Simulation summary

m-HfO₂(001), bare and reconstructed, then with O replaced by 2 Cl at 0.9 per nm², recoil ejection of HfCl from the surface, kick along the outward normal to the group HfCl as a whole, which has 4 Hf-O bonds to the surface and whose Hf lies 1.77 Å below the highest atom, 1.06 nm² cell at 0 K
functional: r²SCAN molecular dynamics
remark: not checked against measurements
outward kinetic energy left to the HfClO2 once it has escaped (estimated after a recoil of 22.37 eV): 2.11 eV
outward kinetic energy left to the HfClO2 once it has escaped (estimated after a recoil of 26.56 eV): 5.74 eV

solid Mg(C11H25N2Si)2 (C11H25N2Si has SMILES CC(C)[N-][Si](C)(C)CN1CCCCC1), molecular crystal, space group P21/c, 4 formula units per primitive cell
functional: rev-vdW-DF2
mean Mg-N bond length: 2.118 Å
shortest intermolecular H-H contact: 2.11 Å
shortest intermolecular C-H contact: 2.68 Å
shortest intermolecular C-C contact: 3.74 Å